formula  system  method  remark  ΔH_rxn at 298 K [kJ mol⁻¹]
gas-phase formation of WO2ClF and SiClF3 from WO2Cl2 and SiF4 via ligand exchange  -  PBE0-D3(BJ)//ωB97X-D3(BJ)  not checked against measurements  52.5
gas-phase formation of NbH4F and AlH2F from NbH3F2 and AlH3 via ligand exchange  -  PW6B95-D3(BJ)//ωB97X-D3(BJ)  not checked against measurements  42.3
gas-phase formation of MoClF4 and SiCl3F from MoF5 and SiCl4 via ligand exchange  -  PBE0-D3(BJ)//ωB97X-D3(BJ)  not checked against measurements  -52.4
the gas-phase ligand exchange Rh(CH2CHCH2)3 + TiCl4 → Rh(CH2CHCH2)2Cl + Ti(CH2CHCH2)Cl3  -  PW6B95-D3(BJ)//ωB97X-D3(BJ)  not checked against measurements  77.1
the gas-phase protolysis Al(C2H5)I2 + HI → AlI3 + C2H6  -  CCSD(T)//ωB97X-D3(BJ)  -  -138.5
gas-phase ligand exchange In(CH3)3 + Al(N(CH3)2)3 → In(N(CH3)2)(CH3)2 + Al(N(CH3)2)2(CH3)  -  PW6B95-D3(BJ)//ωB97X-D3(BJ)  not checked against measurements  36.4
the gas-phase protolysis ScBr2Cl + HCl → ScBrCl2 + HBr  -  PBE0-D3(BJ)//ωB97X-D3(BJ)  the same calculation in ωB97M-V missed its lab check on transition metals' reaction enthalpies  1.7
gas-phase protolysis Cu(dmap)2 + (CH3)2NNH2 → Cu(CH3N(CH3)NH)(dmap) + Hdmap  Hdmap: 1-dimethylamino-2-propanol, dmap: 1-dimethylamino-2-propoxide  PBE0-D3(BJ)//ωB97X-D3(BJ)  the same calculation in ωB97M-V missed its lab check on transition metals' reaction enthalpies  80.0
gas-phase conversion of SiH2Cl2 to SiHBrCl2 via protonolysis by HBr with release of H2  -  CCSD(T)//ωB97X-D3(BJ)  -  -74.0
gas-phase reaction Hf(CH3O)(MeCp)2(CH3) + SiH(NH2)3 → HfH(MeCp)2(CH3) + Si(NH2)3(OCH3)  second reactant: a molecular model of a hydride on nitride; surface modeled: silicon nitride  PBE0-D3(BJ)//ωB97X-D3(BJ)  not checked against measurements  29.5
the gas-phase protolysis MoO2Br2 + CH3SH → MoO2(CH3S)Br + HBr  -  PBE0-D3(BJ)//ωB97X-D3(BJ)  the same calculation in ωB97M-V missed its lab check on transition metals' reaction enthalpies  20.1
the gas-phase oxidative addition Ru(CH2CHCH2)2 + N2H4 → Ru(CH2CHCH2)2(NH2)2  -  PW6B95-D3(BJ)//ωB97X-D3(BJ)  the same calculation in ωB97M-V missed its lab check on transition metals' reaction enthalpies  -167.9
gas-phase protolysis Ti(N(CH3)2)2Cl2 + HI → Ti(N(CH3)2)2ClI + HCl  -  PBE0-D3(BJ)//ωB97X-D3(BJ)  the same calculation in ωB97M-V missed its lab check on transition metals' reaction enthalpies  4.6
gas-phase oxidative addition WCp2 + Cl2 → WCp2Cl2  -  r2SCAN-D4//ωB97X-D3(BJ)  the same calculation in ωB97M-V missed its lab check on transition metals' reaction enthalpies; strong spin-orbit coupling is left out  -452.3
CuH(acac)(OH) formation from Cu(acac) and H2O via gas-phase oxidative addition  acac: acetylacetonate  PW6B95-D3(BJ)//ωB97X-D3(BJ)  the same calculation in ωB97M-V missed its lab check on transition metals' reaction enthalpies; a species has a lower, rearranged form  101.9
gas-phase silylation Mo(CH2CHCH2)Cp(CO)2 + SiHCl3 → Mo(SiCl3)Cp(CO)2 + CH3CHCH2  -  PBE0-D3(BJ)//ωB97X-D3(BJ)  not checked against measurements; an atom bridges the metal and another atom in the product  28.4
gas-phase formation of HfH4 and SiH3Cl from HfH3Cl and SiH4 via ligand exchange  -  r2SCAN-D4//ωB97X-D3(BJ)  not checked against measurements  142.9
the gas-phase silylation Al(CH3)3 + Si2Cl6 → Al(SiCl3)(CH3)2 + SiCl3CH3  -  CCSD(T)//ωB97X-D3(BJ)  not checked against measurements  -36.3